DFT results

Task: estimate the r2SCAN meta-GGA result for Li5S2Cl in Imm2.
Answer: density ρ 1.70 g/cm^3 and cohesive energy per atom 3.41 eV/atom